Computed values

r2SCAN predicts that wurtzite ZnSe (P63mc) has a bulk elastic modulus of 65 GPa. Measurements on ZnSe (F-43m) find a bulk modulus of 61.8 GPa.
Boltzmann equation in r2SCAN predicts that WBa$_{2}$O$_{5}$ (#62) has a r2SCAN BTE coherent share of κ$_{lat}$ at 300 K of 30.63 %, a lattice thermal conductivity anisotropy ratio κ$_{max}$/κ$_{min}$ at 300 K (BTE, r2SCAN) of 2.17, a 300 K lattice thermal conductivity (LTC) in the lowest-κ direction from r2SCAN Boltzmann transport calculations of 1.05 W/(m·K), a ⟨Γ/ω⟩ (phonon BTE, r2SCAN, 300 K) of 4.25 % and an average κ$_{L}$ at 300 K (BTE, r2SCAN) of 1.49 W/(m·K).
r2SCAN gives ordered Mg$_{0.8}$Hg$_{0.2}$S (#36) an average volume per atom of 23.3 A^3/atom.
r2SCAN+rVV10 predicts that In3AlSb4 (P-43m) (remark: without LO-TO splitting) has a highest-frequency Γ mode without LO–TO splitting of 296 1/cm.
r2SCAN predicts that V7(PO4)6 (P-1) has a bulk elastic modulus of 117 GPa.
r2SCAN gives the (001) surface of Ti4NbN4 (I4/m) an electron work function of 2.91 eV.
r2SCAN+U gives CrYO$_{4}$F (#12) a bulk elastic modulus of 77 GPa.
evGW0 predicts that MgP$_{2}$ (#33) has a computed band gap of 2.43 eV.
r2SCAN+rVV10 gives ordered CuIn$_{0.5}$Al$_{0.5}$S$_{2}$ (#82) a shear modulus of elasticity of 31 GPa and a Young's modulus E of 83 GPa.
HSE06 gives ordered Sc$_{0.5}$In$_{0.5}$N (#26) a computed band gap of 2.77 eV.
r2SCAN gives Ni$_{5}$Fe$_{2}$Zr$_{2}$ (#12) a crystallographic density D$_{x}$ of 8.28 g/cc, a decomposition energy ΔE$_{d}$ (compound minus competing phases) of 57 meV/atom, an E$_{coh}$ per atom of 5.18 eV/atom and a density of states at the Fermi energy of 0.72 per eV per atom.
r2SCAN predicts that a (11$\bar{2}$1)-oriented Al$_{3}$Hf$_{5}$N surface (#193) has an E$_{surf}$ of 2.12 J/m2.
r2SCAN predicts that a (114)-oriented Al$_{3}$Fe$_{3}$Mn$_{2}$ surface (#71) has an E$_{surf}$ of 1.73 J/m2.
HSE06 predicts that Mg$_{3}$CaGeN$_{4}$ (#88) has a formation energy per atom of -0.76 eV/atom.
r2SCAN predicts that Hg$_{5}$Nd$_{2}$ (#72) has a crystallographic density D$_{x}$ of 12.03 g/cc, a decomposition energy ΔE$_{d}$ (compound minus competing phases) of 14 meV/atom and a density of states at the Fermi energy of 0.41 per eV per atom.
r2SCAN gives a (221)-oriented Ga$_{2}$FeMn surface (#123) an E$_{surf}$ of 1.49 J/m2.
r2SCAN predicts that Mg2CdSe2S (Cmc21) has a r2SCAN Boltzmann-transport lattice thermal conductivity κ$_{l}$ along the best-conducting direction at 300 K of 7.26 W/(m·K).
r2SCAN+rVV10 gives SnTiO$_{4}$ (#65) a bulk elastic modulus of 226 GPa.
Boltzmann equation in the hybrid HSE06 gives CuInF6 (R-3) (remark: without scattering by spins) a κ$_{L}$,max/κ$_{L}$,min at 300 K (HSE06, BTE) of 1.45, a smallest eigenvalue of κ$_{lat}$ (HSE06, phonon BTE, T = 300 K) of 4.98 W/(m·K) and a Tr(κ$_{ph}$)/3 at 300 K at the HSE06 level of 5.71 W/(m·K).
r2SCANh gives bixbyite Lu$_{2}$O$_{3}$ a formation energy per atom of -3.88 eV/atom. In experiments on it, the formation enthalpy is -449 kcal/mol.
r2SCAN+rVV10 predicts that Ga2Te2S (Cc) has a total magnetic moment per atom of 0.00 μB/atom.
r2SCAN predicts that WHgN$_{2}$ (#194) has a bulk elastic modulus of 209 GPa.
r2SCAN predicts that Ti$_{2}$Sc$_{3}$Si$_{3}$ (#193) has an average volume per atom of 17.7 A^3/atom.
linear response in r2SCAN predicts that Ga$_{3}$LaSr (#63) has an EPC constant λ of 0.51.
r2SCAN+rVV10 gives Bi$_{2}$RhLa (#129) a crystallographic density D$_{x}$ of 10.34 g/cc, a decomposition energy ΔE$_{d}$ (compound minus competing phases) of 21 meV/atom, an E$_{coh}$ per atom of 4.52 eV/atom and a density of states at the Fermi energy of 0.57 per eV per atom.
HSE06 gives ZnHgMg$_{2}$Se$_{4}$ (#121) a highest Γ-point phonon frequency without LO–TO splitting (HSE06) of 287 1/cm, a maximum IR mode intensity calculated with HSE06 of 703 km/mol per formula unit, a volume-normalised total infrared band strength at the HSE06 level of 8.89 km/mol per Å³, a HSE06 intensity of the strongest IR band as a share of the total IR intensity of 38 % and a HSE06 frequency of the most intense IR mode of 277 1/cm.
r2SCAN gives ZnFe$_{8}$ (#139) a total magnetic moment per atom of 2.34 μB/atom.
r2SCAN predicts that HfSi2 (P6222) has a crystallographic density D$_{x}$ of 8.11 g/cc, a decomposition energy ΔE$_{d}$ (compound minus competing phases) of 113 meV/atom, an E$_{coh}$ per atom of 5.72 eV/atom and a density of states at the Fermi energy of 0.33 per eV per atom. As measured, HfSi2 (Cmcm) has a density of 7.98 g/cm³ (theoretical (fully dense)).
r2SCAN+rVV10 gives Rh$_{3}$Te$_{8}$ (#148) a formation energy per atom of -0.41 eV/atom.
r2SCAN gives a (10$\bar{1}$4)-oriented Cd$_{4}$RbAs$_{3}$ surface (#166) an E$_{surf}$ of 0.32 J/m2.
Boltzmann equation in r2SCAN+U gives Ni$_{3}$LiO$_{4}$ (#12) a mean fractional linewidth ⟨Γ/ω⟩ at T = 300 K from the r2SCAN+U phonon Boltzmann equation of 2.02 %.
AMSET (on r2SCAN's bands) gives TlTeI$_{3}$ (#1) an electron mobility in the photodiode of 1.0 cm² V⁻¹ s⁻¹ and a photodiode hole mobility μ$_{h}$ of 1.2 cm² V⁻¹ s⁻¹.